DFT results

We ran vdW-DF-cx on ScPt$_{2}$Zn (I4/mmm) and found that its heat of formation is -1.03 eV/atom. We ran DFT-r2SCAN on LiTaF6 (C2/m) and found that its heat of formation is -3.49 eV/atom. When LaCoPoO$_{6}$ (P312) is calculated with DFT-r2SCAN, the heat of formation is -1.79 eV/atom. We ran RPA@r2SCAN on ZrMnCoGe (F$\bar{4}$3m) and found that its heat of formation is -0.28 eV/atom. We ran DFT-PBEsol on MgPb$_{2}$Zn$_{2}$Se$_{5}$ (I$\bar{4}$m2) and found that its heat of formation is -0.57 eV/atom. We ran DFT-HSE06 on MgAgSeSO$_{6}$ (Cm) and found that its heat of formation is -1.10 eV/atom. When ordered AlP$_{0.4}$As$_{0.6}$ (C2) is calculated with vdW-DF-C09, the heat of formation is -0.53 eV/atom. When ordered CdS$_{0.25}$Se$_{0.75}$ (R$\bar{3}$m) is calculated with PET-OMat-S (machine-learned potential), the heat of formation is -0.48 eV/atom. When Cu$_{2}$ZnSiSeSTe$_{2}$ (Cm) is calculated with MACE-MPA-0 (machine-learned potential), the heat of formation is -0.31 eV/atom. We ran SevenNet-l3i5 (machine-learned potential) on Pd$_{2}$CoNi (C2/m) and found that its heat of formation is 0.08 eV/atom. When YCuAs (P6$_{3}$/mmc) is calculated with r2SCAN+rVV10, the heat of formation is -1.02 eV/atom. When Ba$_{4}$SrAu$_{2}$S$_{7}$O (Cm) is calculated with DFT-r2SCAN, the heat of formation is -1.66 eV/atom. When TiAg$_{3}$ (P6$_{3}$/mmc) is calculated with SevenNet-l3i5 (machine-learned potential), the heat of formation is 0.10 eV/atom. When Ta$_{2}$AgBr$_{12}$ (P$\bar{1}$) is calculated with DFT (LDA) (remark: doubtful: it includes the strain energy of another functional's geometry), the heat of formation is -1.07 eV/atom. When CsRbH$_{4}$N$_{2}$ (Pm) is calculated with RPA@r2SCAN (remark: doubtful: it includes the strain energy of another functional's geometry), the heat of formation is -0.34 eV/atom. We ran DFT-HSE06 on CsCdAs (P4/nmm) and found that its heat of formation is -0.49 eV/atom.